Simulation summary

Crystal, Space group, Functional, Electron effective mass m* [m0]
VSe₄, C2/c, r²SCAN+rVV10, 0.49
Rb2LaNb2O7Cl, P4/mmm, r2SCAN, 0.57
Ti₂V₂O₇, C2/m, r²SCAN+U, 7.40
C3H9SBr, P21/m, r²SCAN+rVV10, 1.10